{"formula": "HfGeO4", "sg": "I41/amd", "xc": "HSE", "E_f [eV/atom]": -2.76}
{"formula": "Li2BaAsP", "sg": "I4mm", "xc": "PET-MAD-S 1.6 (machine-learned potential)", "remark": "without LO-TO splitting", "ω_max(Γ) [cm⁻¹]": 390}
{"formula": "WGa", "sg": "Cmcm", "xc": "GGA-PBEsol", "ρ [g/cm³]": 14.06, "average nearest-neighbour interatomic distance [Å]": 2.572, "cell parameter a [Å]": 2.691, "cell parameter along the b axis [Å]": 10.09, "length of lattice vector c [Å]": 4.413, "average W-site bond length (11 nearest neighbors) [Å]": 2.801}
{"formula": "TiV2C2", "sg": "R-3m", "xc": "HSE", "min. optical phonon freq. at Γ (imag. as negative) [cm⁻¹]": 159.1}